Simulation summary

Crystal & System & Functional & Remark & Result \\
\hline
a bilayer of WSSe (S-W-Se from the bottom) on WSSe (Se-W-S from the bottom) sliding from AbA BcB to AbA CaC stacking & under a vertical pressure of 8 GPa, sites lettered from the bottom, anions in capitals & optB86b-vdW & not checked against measurements & lattice constant (fixed at the lone layer's) 3.232 Å; change in the electrostatic potential step (vacuum above minus below) 321.3 mV; switchable 2D polarization (half the magnitude of the change in the vertical dipole per area) 1.422 pC/m; 2D elastic constant C11 of one layer 138.3 N/m; 2D elastic constant C12 of one layer 26.7 N/m \\
bilayer of α-In2Se3-type In2Te3 (fourfold side up) on α-In2Se3-type In2Te3 (fourfold side down) sliding from AbBcA BcAaB to AbBcA CaBbC stacking & atomic planes listed from the bottom, A/B/C for anions and a/b/c for cations & r²SCAN+rVV10 & not checked against measurements; a layer's own planes slip at some shifts, so it may keep its form only by symmetry & lattice constant (fixed at the lone layer's) 4.324 Å; interlayer binding energy (in AbBcA BcAaB stacking) 17.00 meV/Å²; peak interlayer shear stress (out of AbBcA BcAaB stacking) 396 MPa \\
MoSe$_{2}$ 5-layer with stacking sequence AbA/BcB/CaC/BcB/AbA & atomic planes listed from the bottom, A/B/C for anions and a/b/c for cations & LDA & not checked against measurements & lattice constant (fixed at the lone layer's) 3.244 Å; electrostatic potential step (vacuum above minus below) 0.0 mV; out-of-plane 2D polarization (positive upward) 0.000 pC/m \\
bilayer of GaSe-type Ga2SSe (S-Ga-Ga-Se from the bottom) on GaSe sliding from AbbA BccB to AbbA CaaC stacking & site order bottom to top, uppercase = anion, coherently strained layers & r²SCAN+rVV10 & not checked against measurements & lattice constant 3.706 Å; biaxial strain of the GaSe layer -1.19 %; biaxial strain of the GaSe-type Ga2SSe (S-Ga-Ga-Se from the bottom) layer 1.15 %; magnitude of the electrostatic potential step across a lone GaSe-type Ga2SSe layer on this lattice 0.219 V; change in the electrostatic potential step (vacuum above minus below) 18.7 mV; switchable 2D polarization (half the magnitude of the change in the vertical dipole per area) 0.083 pC/m \\
bilayer of ZrSSe (S-Zr-Se from the bottom) sliding from AbC AcB to AbC BaC stacking & atomic planes listed from the bottom, A/B/C for anions and a/b/c for cations & r²SCAN+rVV10 & - & lattice constant (fixed at the lone layer's) 3.733 Å \\
a bilayer of α-In2Se3-type Al2Te3 (fourfold side down) on α-In2Se3-type Al2Te3 (fourfold side up) sliding from AcBbA BcCaB to AcBbA CaAbC stacking & sites lettered from the bottom, anions in capitals & rev-vdW-DF2 & not checked against measurements & lattice constant (fixed at the lone layer's) 4.094 Å; change in the electrostatic potential step (vacuum above minus below) 36.6 mV; switchable 2D polarization (half the magnitude of the change in the vertical dipole per area) 0.162 pC/m; 2D elastic constant C11 of one layer 76.6 N/m; 2D elastic constant C12 of one layer 26.4 N/m \\
a 5-layer stack of InSe in AbbA BccB CaaC BccB AbbA stacking & sites lettered from the bottom, anions in capitals & LDA & not checked against measurements & lattice constant (fixed at the lone layer's) 3.951 Å; electrostatic potential step (vacuum above minus below) 0.0 mV; out-of-plane 2D polarization (positive upward) 0.000 pC/m \\
antiparallel bilayer of GaSe-type AlS on HfS2 sliding from AbC AccA to AbC BaaB stacking & site order bottom to top, uppercase = anion, coherently strained layers & LDA & not checked against measurements & lattice constant 3.538 Å; change in the electrostatic potential step (vacuum above minus below) -72.6 mV; switchable 2D polarization (half the magnitude of the change in the vertical dipole per area) 0.322 pC/m; sliding barrier (out of AbC AccA stacking) 22.79 meV per unit cell; sliding barrier per area (out of AbC AccA stacking) 2.103 meV/Å²; sliding barrier (out of AbC BaaB stacking) 3.76 meV per unit cell \\
parallel bilayer of WSi$_{2}$N$_{4}$ sliding from AbBcBbA BcCaCcB to AbBcBbA CaAbAaC stacking & layers pressed together at 2 GPa, registry given from bottom to top, anions as capital letters & optB86b-vdW & not checked against measurements & lattice constant (fixed at the lone layer's) 2.908 Å; change in the electrostatic potential step (vacuum above minus below) -412.6 mV; switchable 2D polarization (half the magnitude of the change in the vertical dipole per area) 1.826 pC/m; peak interlayer shear stress 774 MPa; 2D elastic constant C11 of one layer 559.0 N/m; 2D elastic constant C12 of one layer 156.9 N/m \\
parallel-stacked bilayer CdBr$_{2}$ sliding from AbC AbC to AbC BcA & atomic planes listed from the bottom, A/B/C for anions and a/b/c for cations & rev-vdW-DF2 & not checked against measurements & lattice constant (fixed at the lone layer's) 3.980 Å \\
bilayer of MoSiGeN4 (N-Si-N-Mo-N-Ge-N from the bottom) on MoSi2N4 sliding from AbBcBbA BaAcAaB to AbBcBbA CbBaBbC stacking & site order bottom to top, uppercase = anion, coherently strained layers & rev-vdW-DF2 & not checked against measurements & lattice constant 2.928 Å; change in the electrostatic potential step (vacuum above minus below) -0.2 mV; switchable 2D polarization (half the magnitude of the change in the vertical dipole per area) 0.001 pC/m; peak interlayer shear stress (out of AbBcBbA BaAcAaB stacking) 1182 MPa \\
an antiparallel bilayer of MgCl2 on ZrS2 sliding from AbC AcB to AbC BaC stacking & sites lettered from the bottom, anions in capitals, strained to a common lattice & LDA & not checked against measurements & lattice constant 3.590 Å; change in the electrostatic potential step (vacuum above minus below) -34.1 mV; switchable 2D polarization (half the magnitude of the change in the vertical dipole per area) 0.151 pC/m; sliding barrier (out of AbC AcB stacking) 16.90 meV per unit cell; sliding barrier per area (out of AbC AcB stacking) 1.514 meV/Å²; sliding barrier (out of AbC BaC stacking) 4.67 meV per unit cell \\
monolayer MgBr$_{2}$ on monolayer ZrSe$_{2}$ (parallel, AbC AbC → AbC BcA sliding) & site order bottom to top, uppercase = anion, coherently strained layers & LDA & not checked against measurements & lattice constant 3.726 Å; change in the electrostatic potential step (vacuum above minus below) -87.2 mV; switchable 2D polarization (half the magnitude of the change in the vertical dipole per area) 0.386 pC/m; sliding barrier (out of AbC AbC stacking) 20.94 meV per unit cell; sliding barrier per area (out of AbC AbC stacking) 1.741 meV/Å²; sliding barrier (out of AbC BcA stacking) 4.95 meV per unit cell \\
antiparallel bilayer of H-WTe2 on GaS sliding from AbbA BaB to AbbA CbC stacking & site order bottom to top, uppercase = anion, coherently strained layers & optB86b-vdW & not checked against measurements & lattice constant 3.559 Å; change in the electrostatic potential step (vacuum above minus below) -5.6 mV; switchable 2D polarization (half the magnitude of the change in the vertical dipole per area) 0.025 pC/m \\
a bilayer of HfSSe (S-Hf-Se from the bottom) sliding from AbC AbC to AbC BcA stacking & sites lettered from the bottom, anions in capitals & r²SCAN+rVV10 & - & lattice constant (fixed at the lone layer's) 3.687 Å \\
a bilayer of HfSSe (Se-Hf-S from the bottom) on GaSe sliding from AbbA BcA to AbbA CaB stacking & sites lettered from the bottom, anions in capitals, strained to a common lattice & r²SCAN+rVV10 & not checked against measurements & lattice constant 3.720 Å; biaxial strain of the GaSe layer -0.84 %; biaxial strain of the HfSSe (Se-Hf-S from the bottom) layer 0.89 %; magnitude of the electrostatic potential step across a lone HfSSe layer on this lattice 0.071 V; change in the electrostatic potential step (vacuum above minus below) 82.7 mV; switchable 2D polarization (half the magnitude of the change in the vertical dipole per area) 0.366 pC/m \\